HSE06 hybrid DFT run on cadmium telluride (CdTe), Sn_Te finished: distance from the Sn atom to its nearest neighbour, Te (charge +4) = 2.97 Å, displacement of the Sn atom from the lattice site (charge +4) = 2.35 Å, distance from the Sn atom to its nearest neighbour, Cd (charge +2) = 2.82 Å, displacement of the Sn atom from the lattice site (charge +2) = 1.80 Å, distance from the Sn atom to its nearest neighbour, Cd (charge 0) = 2.75 Å, displacement of the Sn atom from the lattice site (charge 0) = 0.07 Å
r2SCAN+rVV10 run on alpha-As2Te3 (space group C2/m), Sn on As's site, on the 4i site with 6 Te neighbours at a mean 2.87 Å finished: distance from the Sn atom to its nearest neighbour, Te (charge +1) = 2.87 Å, displacement of the Sn atom from the lattice site (charge +1) = 0.12 Å, distance from the Sn atom to its nearest neighbour, Te (charge 0) = 2.92 Å, displacement of the Sn atom from the lattice site (charge 0) = 0.01 Å, distance from the Sn atom to its nearest neighbour, Te (charge -1) = 2.97 Å, displacement of the Sn atom from the lattice site (charge -1) = 0.09 Å